PET-OMAD-S (machine-learned potential) gives Sc5InN6 (P-3m1) a bulk modulus of 196 GPa.